Os (P63/mmc), Ca migration by the vacancy mechanism, on Os's site, paired with a vacancy of Os by PBEsol on r2SCAN geometries (remark: the same calculation in r2SCAN missed its lab check on differences between solutes) → intrinsic diffusion activation energy (equilibrium vacancies) 5.73 eV, activation energy of diffusion at a fixed vacancy concentration 2.25 eV
wurtzite ZnO with 25% Li and 25% Ga on the cation sublattice, 0 GPa, one Zn₂₄Li₁₂Ga₁₂O₄₈ quasirandom supercell, spatially uniform +P to −P switching through P6_3/mmc by DFT (PBEsol) (remark: the same calculation in r2SCAN+rVV10 missed its lab check; real films switch at far lower fields) → theoretical intrinsic coercivity from the steepest slope of the polarization-reversal path, forward 14.6 MV/cm, intrinsic coercive field from the maximum slope of the switching path, backward 14.1 MV/cm